Crystal, Symmetry, System, Method, Vacuum work function [eV]
Co4WTi5, "P4/mmm, No. 123", "(110) slab, 8.5 Å film", HISS, 4.48
Pd3Sb2, "Ibam, No. 72", "(010) slab, 5.4 Å film", DFT (r2SCAN), 4.32
Ti4TaAl5, P4/mmm, "(110) surface, 5.9 Å film", hybrid DFT (HSE06), 4.19
Sn3PtRh2La3, "P-62m, No. 189", "(10-10) slab, 19.4 Å film", DFT (r2SCAN), 2.69
Hf6In2N, P-3m1, "(0001) surface, 20.4 Å film", DFT (r2SCAN), 4.29
SnRh3, "P6_3/mmc, No. 194", "(10-10) slab, 4.8 Å film", DFT (LDA), 4.91
GaPt2Mg4Ge, -, "(11-20)-oriented film, about 11 Å thick (on the ordered crystal's own axes), with Ag for the outermost Mg", DFT (r2SCAN), 4.65
Co2Fe2Ge, -, "(0001)-oriented film, about 12 Å thick (on the ordered crystal's own axes), with Mn for the outermost Fe", DFT (LDA), 4.17